{"formula": "substitutional Ta at the Rh site of the Σ5 (310)[001] symmetric tilt grain boundary in CsCl-type RhAl", "case": "ground-state solute position, one solute per 0.84 nm² of boundary", "xc": "DFT-r2SCAN", "distance between the tantalum solute and its closest aluminum neighbor [Å]": 2.72, "distance between the tantalum solute and its closest rhodium neighbor [Å]": 2.79, "on-site moment of the Ta solute by Hirshfeld population analysis [μB]": 0.29, "Voronoi cell volume of the Ta solute [Å^3]": 16.4}